Calculated properties

Crystal & Symmetry & Case & experiment & Functional & Remark & Calculated band gap [eV] \\
\hline
orthorhombic Ti3NSe (110) surface & Cmcm & 6.1 Å thick layer & - & HSE06 & - & 0.0 \\
Fe2Pt4Ni3 & C2/m & (100) surface, 7.8 Å film & - & HSE06 & - & 0.0 \\
triclinic SrAg2SiTe3Se & P1 & - & - & PBEsol & - & 0.0 \\
monoclinic RuBiSb (010) surface & P2_1/c & 10.2 Å thick layer & - & HSE12s & - & 0.0 \\
CaZrIr2 & P4/mmm & (110) surface, 11.4 Å film & - & r2SCAN+SOC & - & 0.0 \\
orthorhombic Nb2RhAu2 (110) surface & Immm & 9.3 Å thick layer & - & HSE06 & - & 0.0 \\
MgZn2S2Te & Imm2 & - & - & HSE06 & - & 2.1 \\
tetragonal SrMgZnGa2 & I-4m2 & - & - & r2SCAN+D3(BJ)-ATM & - & 0.0 \\
tetragonal IrPt3 (100) surface & P4/nmm & 5.5 Å thick layer & - & PBEsol & - & 0.0 \\
monoclinic Ca2Zn3Al (010) surface & Cm & 6.7 Å thick layer & - & HSE06 & - & 0.0 \\
monoclinic BaTeSe2 (001) surface & C2/c & 3.6 Å thick layer & - & HSE06 & - & 2.0 \\
tetragonal LuFe4Ge2 (100) surface & P4_2/mnm & 7.0 Å thick layer & - & HSE06 & - & 0.0 \\
rhombohedral AgIrTe2 & R-3m & - & - & GW (G0W0 from HSE06) & doubtful: the step to a band edge, which was taken from another method's bands, may not hold here & 1.0 \\
ZrTaC & - & film with its surfaces parallel to the (110) planes, slab thickness of about 9 Å, indexed in the ordered cell, C atoms nearest the surface replaced with B & - & PBEsol & - & 0.0 \\
Pd3Ge & Pnma & - & - & vdW-DF-cx & - & 0.0 \\
orthorhombic Sr2MgSb2 & Cmc2_1 & - & - & DD-PBE0 & - & 1.2 \\
orthorhombic MgAgO2 & Cmmm & - & - & LDA (VWN) & - & 0.0 \\
In2STe2 & Imm2 & - & - & r2SCAN & - & 1.5 \\
rhombohedral LaH2I & R-3m & atomically thin sheet, 1-layer & - & optB88-vdW & - & 2.1 \\
Sr2Ag2Ge & C2/c & (010) surface, 11.9 Å film & - & HSE06 & - & 0.0 \\
Ag3Sn & P63/mmc & - & Ag3Sn (Pmmn): band gap 0 eV (a metal, no gap) & WC & - & 0.0 \\
CsLiI2 & P4/nmm & (100) surface, 11.0 Å film & - & GW (G0W0 from PBEsol) & - & 6.3 \\
monoclinic TaMoN & Cm & - & - & PBEsol+DMFT & - & 0.0 \\
tetragonal TaZn8 (110) surface & I4/mmm & 11.6 Å thick layer & - & PBEsol & - & 0.0 \\